RPBE predicts that ThCu<sub>2</sub>Si<sub>2</sub>(1 0 3) (I4/mmm, #139) has a RPBE molecular adsorption energy of N<sub>2</sub> of -0.17 eV.

RPBE predicts that LaPdAl<sub>2</sub>(0 1 0) (Cmcm, #63) has a RPBE molecular adsorption energy of N<sub>2</sub> of -1.03 eV.

RPBE gives Er<sub>2</sub>MgNi<sub>2</sub>(0 1 0) (Cmmm, #65) a RPBE molecular adsorption energy of N<sub>2</sub> of -0.73 eV.

RPBE predicts that PrMgSn(2 1 0) (Pnma, #62) has a RPBE molecular adsorption energy of N<sub>2</sub> of -0.53 eV.

RPBE gives TbRuSi(0 0 1) (P4/nmm, #129) a RPBE molecular adsorption energy of N<sub>2</sub> of -0.30 eV.

RPBE gives LuCoSn(1 0 1) (Pnma, #62) a RPBE molecular adsorption energy of N<sub>2</sub> of -1.02 eV.

RPBE gives Gd<sub>2</sub>Ru<sub>2</sub>Al(1 1 -1) (C2/c, #15) a RPBE molecular adsorption energy of N<sub>2</sub> of -1.06 eV.

RPBE predicts that the (103) surface plane of DyNi₂Ge₂ (I4/mmm, No. 139) has a RPBE molecular adsorption energy of N<sub>2</sub> of -0.20 eV.

RPBE gives the (001) surface plane of YMn₂Si₂ (I4/mmm, No. 139) a RPBE molecular adsorption energy of N<sub>2</sub> of -0.28 eV.

RPBE predicts that the (110) surface of LaIrSi (P213) has a RPBE molecular adsorption energy of N<sub>2</sub> of -0.45 eV and an E<sub>ads</sub>(dissociated N<sub>2</sub>, adjacent fragments, RPBE) of -0.57 eV.